Task: estimate the r²SCAN result for the (110) surface of HgGe2O5 (space group P-1).
Answer: VBM depth below vacuum 7.21 eV

Task: estimate the r²SCAN result for a (10-12)-oriented surface of LaGaTeO6 (space group P-31c).
Answer: VBM depth below vacuum 6.71 eV